Relaxed structures from a DFT study of Au on Ga's site at the As core of the 30° Shockley partial in GaAs (F-43m)

They can include metastable forms and reference structures, such as a clean host or a free molecule. Learned potentials proposed many of the starting structures, and made any amorphous part.

The defect in the dipole's cell (As288AuGa287, charge -2), relaxed in r2SCAN:
576
Lattice="21.4436 -19.6645 0.9696 20.3312 19.6645 -0.8532 0 0 16.0337" pbc="T T T"
As 12.493 9.419 -0.368
Ga 28.722 10.235 -0.285
As 17.188 6.128 -0.185
As 24.147 6.123 -0.153
Ga 19.504 6.936 -0.154
Ga 26.453 6.94 -0.206
As 19.485 9.392 -0.166
As 26.425 9.39 -0.209
Ga 14.827 10.22 -0.237
Ga 21.8 10.206 -0.159
As 14.855 12.681 -0.209
As 21.906 2.85 -0.072
Ga 17.231 3.669 -0.12
Ga 24.209 3.67 -0.098
As 21.803 12.661 -0.123
Ga 17.187 13.49 -0.134
Ga 24.114 13.48 -0.15
As 24.139 15.932 -0.078
Ga 22.017 0.397 0.048
As 17.252 15.946 -0.048
Ga 19.584 16.778 -0.02
As 12.964 -0.447 0.147
As 17.554 -3.683 0.218
Ga 26.858 -2.855 0.236
Ga 12.987 -2.866 0.273
As 31.642 -3.58 0.393
Ga 10.732 -6.271 0.475
Ga 31.623 -6.062 0.492
As 10.759 -3.872 0.488
As 8.395 -7.001 0.6
Ga 6.106 -2.891 0.724
As 6.131 -0.424 0.85
Ga 33.999 -2.804 0.859
Ga 3.904 0.438 0.956
As 41.224 -0.423 1.097
Ga 38.936 0.411 1.159
As 4.225 2.881 1.201
As 34.161 -0.362 1.278
Ga 6.601 3.665 1.277
As 6.645 6.134 1.368
Ga 34.488 3.75 1.505
As 34.526 6.191 1.536
As 11.396 2.858 1.641
Ga 8.989 6.939 1.552
Ga 11.328 10.259 1.613
As 32.188 2.998 1.674
As 13.697 6.15 1.711
Ga 29.906 7.003 1.672
As 29.891 9.44 1.695
As 9.668 -0.558 1.792
Ga 13.682 3.679 1.773
Ga 27.674 3.682 1.849
As 27.619 6.137 1.79
Ga 16.011 6.958 1.801
As 16.005 9.415 1.781
As 22.955 9.385 1.842
Ga 18.326 10.22 1.836
Ga 25.264 10.201 1.804
As 25.258 12.648 1.835
As 18.418 2.851 1.908
As 25.378 2.857 1.909
Ga 20.726 3.664 1.918
As 20.671 6.118 1.859
Ga 22.981 6.933 1.851
As 18.342 12.675 1.873
Ga 20.661 13.491 1.892
As 23.218 -0.42 2.048
As 30.042 -0.404 1.954
Ga 25.516 0.404 2.009
As 20.713 15.946 1.976
Ga 23.032 16.776 1.957
As 16.25 -0.411 2.115
Ga 18.543 0.399 2.071
As 18.731 -16.79 2.208
Ga 21.045 -15.96 2.175
As 21.04 -3.685 2.192
Ga 16.387 -2.858 2.222
Ga 23.35 -2.871 2.192
Au 11.933 0.487 2.244
As 21.11 -13.504 2.251
Ga 16.5 -12.668 2.312
Ga 23.433 -12.688 2.261
As 16.504 -10.221 2.336
As 23.453 -10.23 2.289
Ga 18.812 -9.403 2.291
Ga 25.779 -9.416 2.332
As 18.788 -6.953 2.276
As 25.769 -6.957 2.306
Ga 21.099 -6.137 2.258
As 14.096 -3.686 2.313
As 28.051 -3.674 2.284
Ga 30.371 -2.817 2.319
Ga 14.151 -6.13 2.355
Ga 28.092 -6.13 2.376
Ga 9.532 -2.923 2.395
Ga 32.169 0.658 2.375
As 30.446 -10.246 2.478
Ga 11.876 -9.426 2.468
As 11.86 -6.989 2.498
As 32.792 -6.927 2.532
Ga 7.228 -6.195 2.618
As 7.248 -3.764 2.673
Ga 7.551 0.344 2.725
Ga 35.134 -6.147 2.754
As 35.19 -3.688 2.841
Ga 37.547 -2.888 2.936
As 2.836 -0.424 2.973
Ga 0.555 0.417 3.035
As 37.789 -0.435 3.145
Ga 35.507 0.369 3.243
As 7.804 2.793 3.259
As 35.616 2.858 3.459
Ga 10.178 3.6 3.559
As 10.15 6.099 3.598
Ga 33.378 6.995 3.56
As 12.493 9.413 3.646
Ga 31.081 3.851 3.689
As 31.049 6.265 3.679
Ga 12.483 6.933 3.684
Ga 28.735 10.23 3.72
As 14.898 2.841 3.819
As 28.839 2.864 3.841
As 17.181 6.119 3.82
Ga 26.459 6.95 3.799
As 19.485 9.391 3.842
As 26.43 9.4 3.797
Ga 14.823 10.224 3.773
Ga 21.802 10.209 3.85
As 14.846 12.688 3.804
As 21.91 2.852 3.931
Ga 17.215 3.656 3.888
Ga 24.21 3.67 3.907
As 24.154 6.124 3.853
Ga 19.499 6.932 3.856
As 21.815 12.666 3.884
Ga 17.178 13.49 3.88
Ga 24.13 13.488 3.857
As 24.182 15.945 3.932
Ga 22.051 0.4 4.041
Ga 28.911 0.384 3.978
As 17.234 15.946 3.973
Ga 19.564 16.775 3.994
As 19.761 -0.418 4.063
As 26.626 -0.419 4.056
Ga 15.023 0.389 4.113
As 22.187 -16.785 4.171
Ga 17.579 -15.964 4.23
Ga 24.521 -15.958 4.181
As 17.571 -3.69 4.219
As 24.53 -3.691 4.22
Ga 19.869 -2.869 4.187
As 17.642 -13.506 4.298
As 24.59 -13.5 4.267
Ga 19.953 -12.685 4.263
Ga 26.928 -12.691 4.329
As 19.967 -10.228 4.292
As 26.954 -10.225 4.35
Ga 22.285 -9.412 4.289
As 15.325 -6.962 4.341
As 22.266 -6.957 4.271
Ga 17.627 -6.138 4.282
Ga 24.586 -6.145 4.294
Ga 26.846 -2.863 4.252
As 12.766 -0.49 4.309
As 13.049 -10.237 4.438
Ga 15.35 -9.406 4.35
As 29.297 -6.925 4.407
As 31.659 -3.578 4.398
Ga 12.959 -2.888 4.354
Ga 29.286 -9.4 4.457
Ga 10.668 -6.116 4.487
Ga 31.629 -6.062 4.498
As 10.634 -3.649 4.482
As 8.384 -6.992 4.604
Ga 6.174 -2.9 4.72
As 6.415 -0.438 4.811
Ga 34.039 -2.842 4.852
Ga 4.101 0.412 4.938
Ga 32.255 0.653 4.859
As 41.153 -0.425 5.127
Ga 38.867 0.414 5.201
As 4.255 2.872 5.2
Ga 6.615 3.666 5.241
As 34.378 -0.428 5.273
As 6.652 6.135 5.365
Ga 34.51 3.755 5.483
As 34.535 6.194 5.543
As 32.227 2.978 5.637
Ga 8.988 6.95 5.555
Ga 11.327 10.261 5.621
As 11.381 2.758 5.68
As 13.667 6.105 5.722
Ga 29.9 7.009 5.71
As 29.889 9.443 5.715
Ga 13.705 3.631 5.792
Ga 27.665 3.686 5.827
As 27.614 6.141 5.798
Ga 15.996 6.927 5.805
As 15.993 9.391 5.786
As 22.958 9.387 5.849
Ga 18.318 10.204 5.842
Ga 25.268 10.201 5.813
As 25.259 12.649 5.85
As 30.243 -0.347 5.946
As 18.43 2.851 5.908
As 25.371 2.857 5.917
Ga 20.735 3.666 5.923
As 20.677 6.121 5.865
Ga 22.987 6.934 5.856
As 18.34 12.663 5.877
Ga 20.661 13.485 5.896
Ga 25.478 0.404 6.046
As 20.717 15.942 5.975
Ga 23.035 16.78 5.951
As 16.329 -0.427 6.073
As 23.192 -0.423 6.074
Ga 18.604 0.399 6.057
As 18.717 -16.788 6.22
Ga 21.036 -15.958 6.185
As 21.039 -3.688 6.205
Ga 16.412 -2.874 6.222
Ga 23.348 -2.873 6.204
As 21.105 -13.502 6.259
Ga 16.506 -12.666 6.317
Ga 23.428 -12.68 6.268
As 16.505 -10.219 6.347
As 23.453 -10.223 6.296
Ga 18.813 -9.405 6.302
Ga 25.781 -9.409 6.341
As 18.788 -6.955 6.288
As 25.777 -6.948 6.313
Ga 21.098 -6.14 6.27
As 14.135 -3.745 6.318
As 28.074 -3.654 6.287
Ga 30.4 -2.78 6.317
Ga 11.672 0.356 6.308
Ga 11.876 -9.436 6.442
As 11.864 -7 6.435
Ga 14.171 -6.18 6.365
Ga 28.104 -6.116 6.383
As 30.445 -10.24 6.493
As 32.788 -6.926 6.545
Ga 7.233 -6.206 6.634
Ga 9.541 -3.003 6.615
As 7.235 -3.769 6.716
Ga 35.128 -6.144 6.775
As 35.174 -3.685 6.878
As 2.869 -0.417 6.912
Ga 7.367 0.421 6.94
Ga 37.526 -2.877 6.957
Ga 0.583 0.419 6.992
As 37.704 -0.417 7.201
As 9.538 -0.615 7.274
Ga 35.41 0.446 7.333
As 7.765 2.848 7.28
As 35.599 2.903 7.48
Ga 10.168 3.588 7.601
As 10.152 6.078 7.595
Ga 33.372 6.996 7.567
Ga 31.083 3.732 7.674
As 31.069 6.182 7.677
Ga 12.485 6.926 7.697
As 12.491 9.406 7.652
Ga 28.724 10.229 7.732
As 14.94 2.84 7.84
As 28.811 2.888 7.838
As 17.188 6.126 7.827
Ga 26.454 6.939 7.811
As 26.426 9.39 7.808
Ga 14.825 10.212 7.779
As 14.853 12.675 7.809
Ga 28.999 0.444 7.91
As 21.909 2.85 7.942
Ga 17.248 3.67 7.892
Ga 24.211 3.671 7.917
As 24.148 6.123 7.863
Ga 19.506 6.936 7.862
As 19.485 9.392 7.851
Ga 21.801 10.206 7.858
As 21.805 12.661 7.894
Ga 17.184 13.486 7.883
Ga 24.117 13.48 7.867
As 24.142 15.933 7.941
As 26.7 -0.406 8.03
As 17.249 15.943 7.97
Ga 19.581 16.776 7.996
As 19.74 -0.419 8.093
Ga 15.223 0.397 8.075
Ga 22.033 0.398 8.067
As 22.195 -16.785 8.171
Ga 17.58 -15.96 8.245
Ga 24.529 -15.96 8.178
As 17.569 -3.693 8.236
As 24.542 -3.684 8.225
Ga 19.869 -2.871 8.2
As 12.98 -0.467 8.218
As 17.641 -13.504 8.308
As 24.59 -13.502 8.267
Ga 19.953 -12.684 8.273
Ga 26.928 -12.7 8.33
As 19.972 -10.229 8.3
Ga 22.288 -9.411 8.298
As 22.274 -6.956 8.278
Ga 17.624 -6.143 8.295
Ga 24.593 -6.139 8.301
Ga 13.001 -2.924 8.323
Ga 26.859 -2.853 8.252
As 13.03 -10.222 8.446
As 26.953 -10.231 8.357
Ga 15.344 -9.422 8.367
As 15.323 -6.978 8.366
As 29.291 -6.926 8.419
As 31.641 -3.58 8.41
Ga 29.282 -9.4 8.469
Ga 10.737 -6.3 8.489
Ga 31.621 -6.062 8.51
As 10.762 -3.894 8.496
As 8.395 -7.004 8.614
Ga 6.11 -2.899 8.736
Ga 33.998 -2.804 8.876
As 6.147 -0.426 8.874
Ga 3.909 0.438 8.98
As 41.22 -0.424 9.114
Ga 38.933 0.411 9.175
As 4.225 2.883 9.218
As 34.159 -0.362 9.294
Ga 6.596 3.677 9.279
As 6.639 6.14 9.383
Ga 34.487 3.749 9.522
As 34.526 6.19 9.552
Ga 8.988 6.923 9.567
Ga 11.326 10.253 9.629
As 11.422 2.801 9.695
As 32.188 2.998 9.691
As 13.683 6.122 9.731
Ga 29.907 7 9.689
As 29.892 9.437 9.712
As 9.586 -0.626 9.8
Ga 13.739 3.658 9.807
As 27.62 6.137 9.807
Ga 16.009 6.937 9.817
As 15.996 9.397 9.798
Ga 25.269 10.204 9.821
As 18.428 2.852 9.924
As 25.38 2.858 9.926
Ga 20.737 3.666 9.935
Ga 27.676 3.682 9.866
As 20.674 6.121 9.876
Ga 22.985 6.936 9.868
As 22.959 9.389 9.858
Ga 18.32 10.209 9.852
As 18.337 12.667 9.889
As 25.264 12.654 9.853
Ga 20.658 13.486 9.909
As 30.04 -0.403 9.971
Ga 25.525 0.406 10.025
As 20.709 15.942 9.992
Ga 23.028 16.774 9.974
As 16.286 -0.42 10.139
As 23.232 -0.421 10.065
Ga 11.777 0.388 10.128
Ga 18.578 0.402 10.092
As 18.73 -16.79 10.224
Ga 21.044 -15.96 10.191
As 21.05 -3.69 10.21
Ga 16.413 -2.872 10.24
Ga 23.359 -2.872 10.21
As 21.108 -13.504 10.267
Ga 16.502 -12.677 10.329
Ga 23.43 -12.687 10.276
As 23.451 -10.229 10.306
Ga 18.816 -9.41 10.308
Ga 25.776 -9.415 10.348
As 18.796 -6.96 10.293
As 25.767 -6.956 10.322
Ga 21.106 -6.141 10.275
As 14.125 -3.715 10.34
As 28.049 -3.67 10.3
Ga 30.37 -2.815 10.336
As 16.509 -10.233 10.354
Ga 14.164 -6.163 10.377
Ga 28.089 -6.125 10.393
Ga 9.567 -3.013 10.433
Ga 32.168 0.658 10.393
As 30.447 -10.258 10.496
Ga 11.88 -9.439 10.484
As 11.867 -7.002 10.514
As 32.79 -6.932 10.549
Ga 7.239 -6.197 10.635
As 7.255 -3.755 10.69
Ga 35.132 -6.15 10.771
Ga 7.496 0.408 10.77
As 35.188 -3.691 10.858
Ga 37.544 -2.89 10.952
As 2.829 -0.425 10.988
Ga 0.548 0.418 11.049
As 37.785 -0.436 11.161
Ga 35.504 0.369 11.259
As 7.801 2.826 11.278
As 35.615 2.858 11.476
Ga 10.186 3.575 11.637
As 10.16 6.07 11.606
Ga 33.379 6.992 11.578
Ga 31.081 3.851 11.706
As 31.049 6.264 11.697
Ga 12.49 6.923 11.713
As 12.491 9.404 11.661
Ga 28.737 10.229 11.737
As 17.183 6.119 11.84
Ga 26.461 6.951 11.816
As 26.432 9.401 11.815
Ga 14.822 10.217 11.79
As 14.844 12.682 11.82
As 14.92 2.845 11.861
As 21.915 2.853 11.949
As 28.839 2.865 11.858
Ga 17.242 3.66 11.91
Ga 24.214 3.672 11.924
As 24.156 6.126 11.87
Ga 19.502 6.933 11.873
As 19.486 9.391 11.859
Ga 21.803 10.209 11.867
As 21.815 12.666 11.901
Ga 17.176 13.487 11.896
Ga 24.131 13.489 11.875
As 24.182 15.946 11.946
Ga 28.912 0.385 11.997
As 17.232 15.944 11.989
Ga 19.561 16.774 12.01
As 19.785 -0.421 12.078
As 26.628 -0.417 12.076
Ga 15.051 0.396 12.112
Ga 22.07 0.402 12.057
As 22.185 -16.784 12.188
Ga 17.579 -15.965 12.248
Ga 24.518 -15.957 12.199
As 17.585 -3.697 12.238
As 24.532 -3.692 12.239
Ga 19.881 -2.873 12.204
As 12.727 -0.437 12.238
As 17.641 -13.508 12.318
As 24.586 -13.499 12.283
Ga 19.952 -12.686 12.281
Ga 26.922 -12.689 12.347
As 19.968 -10.23 12.311
Ga 22.285 -9.413 12.308
As 22.268 -6.958 12.291
Ga 17.636 -6.145 12.298
Ga 24.587 -6.145 12.313
Ga 12.949 -2.884 12.331
Ga 26.847 -2.861 12.271
As 26.951 -10.223 12.365
Ga 15.355 -9.42 12.367
As 15.337 -6.979 12.359
As 29.295 -6.923 12.42
As 31.658 -3.577 12.414
As 13.051 -10.24 12.457
Ga 29.284 -9.397 12.468
Ga 10.68 -6.139 12.508
Ga 31.627 -6.061 12.513
As 10.644 -3.67 12.522
As 8.388 -6.991 12.624
Ga 6.175 -2.899 12.745
As 6.406 -0.435 12.836
Ga 34.039 -2.842 12.869
Ga 32.255 0.653 12.876
Ga 4.088 0.414 12.951
As 41.146 -0.426 13.141
Ga 38.862 0.414 13.216
As 4.25 2.873 13.217
As 34.378 -0.428 13.29
Ga 6.606 3.669 13.286
As 6.649 6.139 13.378
Ga 34.51 3.755 13.502
As 34.535 6.195 13.562
Ga 8.987 6.95 13.564
Ga 11.327 10.263 13.635
As 11.373 2.774 13.739
As 32.226 2.978 13.655
As 13.669 6.106 13.748
Ga 29.901 7.011 13.727
As 29.889 9.445 13.733
Ga 13.709 3.632 13.837
Ga 27.666 3.687 13.845
As 27.614 6.141 13.815
Ga 15.998 6.928 13.829
As 15.993 9.392 13.804
Ga 25.266 10.199 13.831
As 18.433 2.853 13.933
As 25.371 2.858 13.936
Ga 20.738 3.668 13.942
As 20.677 6.121 13.883
Ga 22.987 6.934 13.873
As 22.957 9.386 13.866
Ga 18.319 10.205 13.86
As 25.257 12.646 13.867
As 18.34 12.663 13.893
Ga 20.66 13.485 13.912
As 30.243 -0.347 13.965
Ga 18.604 0.401 14.049
As 20.715 15.941 13.989
Ga 23.033 16.781 13.968
As 16.329 -0.425 14.067
As 23.193 -0.422 14.095
Ga 25.479 0.405 14.066
As 18.716 -16.788 14.238
Ga 21.034 -15.958 14.203
As 21.04 -3.688 14.227
Ga 16.406 -2.875 14.225
Ga 23.348 -2.873 14.223
As 21.104 -13.502 14.278
Ga 16.506 -12.666 14.337
Ga 23.427 -12.68 14.288
As 23.453 -10.223 14.315
Ga 18.813 -9.404 14.321
As 18.789 -6.954 14.31
As 25.777 -6.949 14.332
Ga 21.099 -6.14 14.289
As 14.124 -3.727 14.307
As 28.074 -3.654 14.305
Ga 30.4 -2.78 14.335
Ga 11.627 0.358 14.326
As 16.506 -10.219 14.369
Ga 25.781 -9.409 14.36
Ga 14.17 -6.165 14.359
Ga 28.104 -6.116 14.399
As 30.446 -10.24 14.495
Ga 11.877 -9.435 14.461
As 11.868 -7 14.461
As 32.788 -6.925 14.558
Ga 9.527 -2.996 14.645
Ga 7.229 -6.208 14.654
As 7.227 -3.775 14.736
Ga 35.129 -6.144 14.79
As 35.174 -3.685 14.893
As 2.858 -0.417 14.924
Ga 37.526 -2.877 14.973
Ga 0.577 0.42 15.002
Ga 7.366 0.431 14.962
As 37.705 -0.417 15.218
As 9.506 -0.628 15.275
As 7.772 2.857 15.302
Ga 35.411 0.446 15.35
As 35.599 2.903 15.497
As 10.145 6.119 15.598
Ga 33.371 7 15.585
Ga 10.17 3.643 15.667
Ga 31.083 3.733 15.692
As 31.069 6.184 15.695
Ga 12.485 6.943 15.722
Ga 28.998 0.444 15.929
As 14.93 2.835 15.869
As 28.811 2.888 15.856
As 19.719 -0.415 16.104
As 26.699 -0.407 16.05
Ga 15.18 0.377 16.056
As 22.193 -16.784 16.187
Ga 24.528 -15.96 16.2
As 24.541 -3.684 16.244
Ga 19.856 -2.866 16.214
Ga 17.58 -15.959 16.264
As 17.641 -13.503 16.328
As 24.592 -13.502 16.284
Ga 19.953 -12.683 16.292
As 19.971 -10.227 16.319
Ga 22.288 -9.41 16.317
As 22.273 -6.955 16.298
Ga 17.615 -6.133 16.31
Ga 24.593 -6.139 16.319
Ga 26.932 -12.702 16.353
As 26.955 -10.233 16.373
Ga 15.338 -9.405 16.381
As 15.311 -6.958 16.376
As 29.293 -6.928 16.432
As 13.028 -10.217 16.466
Ga 29.285 -9.403 16.48
